Calculated properties

CoFe (space group Cmmm), +1% uniaxial strain along [001] / DFT-PBEsol / longest center-to-vertex distance in the Fe coordination polyhedron 2.421 Å / mean lateral strain ε_lat -0.320 %
Fe3CoNi8 (space group Pmmm), -2.25% biaxial strain in the (100) plane / DFT-PBEsol / longest center-to-vertex distance in the Fe coordination polyhedron 2.473 Å / out-of-plane strain ε_⊥ for the (100) orientation 2.527 %
Ni2PtFe (space group Pmm2, #25), under biaxial strain of -1.5% in the (001) plane / DFT-PBE / longest center-to-vertex distance in the Fe coordination polyhedron 2.722 Å / out-of-plane strain ε_⊥ for the (001) orientation 1.716 %
MnP-type FeP (space group Pnma), +1% biaxial strain in the (001) plane / DFT-PBEsol (remark: not the ground state) / longest center-to-vertex distance in the Fe coordination polyhedron 2.321 Å / out-of-plane strain ε_⊥ for the (001) orientation -0.698 %